According to r2SCAN meta-GGA, Al2Si2O7 (C2/c) has a modulus of elasticity in shear of 88 GPa and an elastic modulus (E) of 220 GPa.
According to r2SCAN+D4, WTe2 (Pnma) has a formation energy from the elements of -0.12 eV per atom. Experiment gives WTe2 (Pmn21) a formation enthalpy of -38 kJ/mol (single crystal, 298.15 K, fluorine combustion calorimetry).
At the r2SCAN+rVV10 level, P4O6S (P2_1/c) shows a ρ_calc of 2.39 g/cm³, an energy relative to the most stable decomposition products of 128 meV atom⁻¹ and a cohesion energy of 4.68 eV per atom.
At the HSE06 hybrid DFT level, Li2ScHfN3 (R3m) shows a theoretical band gap of 2.43 eV.
At the r2SCAN, against HSE06's band edges level, Ga on Ge's site in GeS2 (I41/acd) shows a deepest defect transition level, from the nearer of the VBM and CBM of 1.13 eV and an acceptor charge transition level referenced to the VBM of 1.13 eV.
According to r2SCAN meta-GGA, a Ni3RhPt2(103) slab (P4/mmm) has a r2SCAN-calculated oxygen adsorption energy ΔE_O of 0.20 eV.
At the r2SCAN meta-GGA level, Ag7Cu8Al16S32Br (Cmm2) shows a compression modulus of 77 GPa.
According to r2SCAN+rVV10, LiGaGeSe4 (I-4) has a formation energy from the elements of -0.72 eV per atom.
At the HSE06 hybrid DFT level, LaSbS3 (Pnma) shows a theoretical band gap of 1.79 eV.
According to r2SCAN meta-GGA, 1T-CoSe2 has a formation energy from the elements of -0.29 eV per atom. As measured, CoSe2 (phase not stated) has a formation enthalpy of -105.5 kJ/mol, or -0.36448 eV/atom (298 K).
At the r2SCAN meta-GGA level, TiNbCoNiSi2 (Pmc21) shows a volume of 13.1 Å3/atom.
According to r2SCAN meta-GGA, ordered Ta0.8Nb0.2Re (I4/mmm) (species: O2) has an energy released on O2 uptake of 7.90 eV per molecule and a first-step O2 uptake by mass of 8.7 %.
At the HSE06 hybrid DFT level, SrAl12Sb6Se10 (I-43m) shows a theoretical minimum direct band gap of 2.16 eV.
At the HSE06 hybrid DFT level, Ba2Mg2Bi3 (C2/m) shows a theoretical band gap of 0.45 eV.
At the r2SCAN meta-GGA level, a La2AcBC2N(010) slab (Cmcm) shows a workfunction of 1.82 eV.
According to r2SCAN meta-GGA, Ta2NbAu2 (I4/mmm) has a net spin moment of 0.00 μB/atom.
At the HSE06 with spin-orbit coupling where it matters, over all directions level, Ca4CdO5 (C2/m) shows a CBM effective mass of 0.44 m0.
According to r2SCAN meta-GGA, SrMg2As2 (P-3m1) has a modulus of elasticity in shear of 40 GPa and an elastic modulus (E) of 95 GPa.
According to HSE06+D3, BaCuZnPTe (Pnma) has a theoretical band gap of 0.96 eV.
At the r2SCAN+rVV10 level, PdZr5Mo12O48 (P-3) shows a net spin moment of 0.00 μB/atom.
At the r2SCAN meta-GGA level, CoNi2 (R-3m) shows a formation energy from the elements of 0.01 eV per atom.
According to r2SCAN meta-GGA, double perovskite Ca2CoTaO6 has a formation energy from the elements of -2.83 eV per atom.
According to r2SCAN meta-GGA, Sc2Ti3N3 (P6_3/mmc) has a compression modulus of 177 GPa.
According to r2SCAN meta-GGA, MgSO4 (I4_1/a) has a ρ_calc of 2.91 g/cm³, an energy relative to the most stable decomposition products of 131 meV atom⁻¹ and a cohesion energy of 4.66 eV per atom. As measured, MgSO4 (phase not stated) has a density of 2.96 g/cm³ and a cohesive energy of 4.668 eV per atom (from formation enthalpy).
At the r2SCAN meta-GGA level, Cs5NiAs2 (P-3m1) shows a modulus of elasticity in shear of 4 GPa and an elastic modulus (E) of 11 GPa.
According to r2SCAN meta-GGA, CsRbPbS3 (P-1) has a theoretical minimum direct band gap of 1.82 eV.
At the r2SCAN+U level, Li16Ni4CrO4(PO4)7 (P1) shows a volume of 10.8 Å3/atom.
At the HSE06 hybrid DFT level, Sr6CuNi4O15 (C2) shows a theoretical minimum direct band gap of 2.19 eV.
According to RPBE, a CrV2Te3(110) slab (Cmcm) has an adsorption energy of atomic hydrogen at the GGA-RPBE level of -0.47 eV.
At the r2SCAN+rVV10 level, a Na4Sn3GeP4(01-15) slab (R3m) (remark: may be polar) shows a surface energy per unit area of 0.69 J/m^2.
According to r2SCAN meta-GGA, a CaLa2Ga6(10-11) slab (P6/mmm) has a surface energy per unit area of 1.14 J/m^2.
At the r2SCAN+U level, a VO(101) slab (Pmmn) (on: cation) shows an adsorption energy for CO bound to a cationic metal or metalloid centre of -1.21 eV, an adsorption energy for H2O bound to a cationic metal or metalloid centre of -0.69 eV and a ΔΔE_ads(CO − H2O) at a metal/metalloid ion site of -0.52 eV.